PBEsol gives ordered Cd0.5Hg0.5Se [P-4m2] (+0.5% biaxial strain in the (001) plane) a strain component in the direction normal to (001) of -0.798 %.
LDA predicts that L10 FePt [P4/mmm] (-1% biaxial strain in the (001) plane) has a strain component in the direction normal to (001) of 1.003 %.
PBEsol gives Cu10Hg2Sb4S13 [I-42m] (+1% biaxial strain in the (001) plane) a strain component in the direction normal to (001) of -1.243 %.
PBE gives Mn6FeNi7 [P4/mmm] (-1.5% biaxial strain in the (001) plane) a strain component in the direction normal to (001) of 3.167 %.
PBE+D3(BJ) predicts that α-SnO [P4/nmm] (-1.6% biaxial strain in the (001) plane) has a strain component in the direction normal to (001) of 0.949 %.
PBE predicts that BaNiSnTe4 [I-4] (-0.75% biaxial strain in the (001) plane) has a strain component in the direction normal to (001) of 0.645 %.
LDA predicts that ordered InP0.25As0.25Sb0.5 [I-4] (-1.5% biaxial strain in the (001) plane) has a strain component in the direction normal to (001) of 1.720 %.
PBEsol predicts that ordered AlP0.75As0.25 [I-42m] (-1% biaxial strain in the (001) plane) has a strain component in the direction normal to (001) of 1.020 %.
PBEsol predicts that L10 TiGa [P4/mmm] (-2.4% biaxial strain in the (001) plane) (remark: doubtful) has a strain component in the direction normal to (001) of 2.372 %.
PBEsol predicts that Pb3ZrTi2O9 [P4mm] (+1.5% biaxial strain in the (001) plane) has a strain component in the direction normal to (001) of -2.321 %.
PBE gives Y2PtZn [P4/mmm] (+0.5% biaxial strain in the (001) plane) a strain component in the direction normal to (001) of -0.495 %.
PBEsol gives TaCrN2 [P4/mmm] (+3% biaxial strain in the (001) plane) a strain component in the direction normal to (001) of -1.032 %.
PBEsol gives NbP [I41md] (+2% biaxial strain in the (001) plane) a strain component in the direction normal to (001) of -1.700 %.
PBE predicts that WTiO4 [I-4m2] (+1% biaxial strain in the (001) plane) has a strain component in the direction normal to (001) of -0.351 %.
PBEsol predicts that ZrO2 [P42/nmc] (-2.4% biaxial strain in the (001) plane) has a strain component in the direction normal to (001) of 1.185 %.
PBE predicts that MnS [I-4m2] (+1% biaxial strain in the (001) plane) has a strain component in the direction normal to (001) of -1.282 %.
PBE gives Hf2CoPt3Si4 [P-4m2] (+4.5% biaxial strain in the (001) plane) a strain component in the direction normal to (001) of -4.838 %.
r2SCAN gives Nb2CN [P4/mmm] (-1% biaxial strain in the (001) plane) a strain component in the direction normal to (001) of 0.513 %.
r2SCAN gives La3Si2 [P4/mbm] (-2.4% biaxial strain in the (001) plane) a strain component in the direction normal to (001) of 1.780 %.
PBEsol gives CeRu2Si2 [I4/mmm] (-0.5% biaxial strain in the (001) plane) a strain component in the direction normal to (001) of 0.418 %.
PBE+D3(BJ) gives ordered Cd0.25Hg0.75Br2 [P-42m] (+2% biaxial strain in the (001) plane) a strain component in the direction normal to (001) of -3.370 %.
PBE gives MoFe2Al [I4/mmm] (-1.5% biaxial strain in the (001) plane) a strain component in the direction normal to (001) of 1.288 %.
PBE predicts that FePtNi3 [I4mm] (+2% biaxial strain in the (001) plane) has a strain component in the direction normal to (001) of -2.713 %.
PBEsol predicts that Fe2Co3Ni3 [P-4m2] (-0.8% biaxial strain in the (001) plane) has a strain component in the direction normal to (001) of 0.999 %.
PBEsol gives ordered Ga0.8Al0.2As [I-4] (-0.8% biaxial strain in the (001) plane) a strain component in the direction normal to (001) of 0.759 %.
PBE gives Li3CuO3 [P4_2/mnm] (-1.5% biaxial strain in the (001) plane) a strain component in the direction normal to (001) of 1.411 %.
PBE predicts that FeCo6Pt7 [P4/mmm] (-1% biaxial strain in the (001) plane) has a strain component in the direction normal to (001) of 1.083 %.
PBEsol predicts that defect chalcopyrite CdGa2Te4 (+3.6% biaxial strain in the (001) plane) has a strain component in the direction normal to (001) of -4.063 %.
PBEsol predicts that CuIn5Se8 [P-42m] (+2% biaxial strain in the (001) plane) has a strain component in the direction normal to (001) of -2.193 %.
PBE predicts that VHfCN [P4/mmm] (-1% biaxial strain in the (001) plane) has a strain component in the direction normal to (001) of 0.322 %.
PBEsol gives Co2ZrSi2 [I4/mmm] (+2% biaxial strain in the (001) plane) a strain component in the direction normal to (001) of -1.573 %.
r2SCAN gives chalcopyrite CdGeAs2 (+1.5% biaxial strain in the (001) plane) a strain component in the direction normal to (001) of -1.788 %.